{"compound": "Ga(acac)3 adsorbed on α-cristobalite SiO2(101) with 4.9 single silanols per nm²", "system": "coverage 0.61 per nm², intact", "method": "r2SCAN+rVV10", "surface distortion energy [eV]": 0.36, "E_def(adsorbate) [eV]": 0.11, "interaction energy of the strained adsorbate and surface in the distortion/interaction analysis [eV]": -1.89, "ΔEc,nl on adsorption (nonlocal dispersion term) [eV]": -0.65}